Computed values

When a defect pair of a native C interstitial and a Ti-for-Si substitution (Cᵢ–Ti_Si) in 4H-SiC (4H polytype, charge -1, spin 1/2, on the quasi-cubic site of Si, about Cs symmetry, nucleus: Si with 4 C at 1.84 to 1.91 Å, 4.39 Å from the atom with the most spin, mean of 2 alike) is calculated with HSE (remark: the isotropic part lacks core polarization), the isotropic ²⁹Si hyperfine coupling a is -15.0 MHz and the axial ²⁹Si hyperfine coupling b (A∥ = a + 2b) is -1.09 MHz.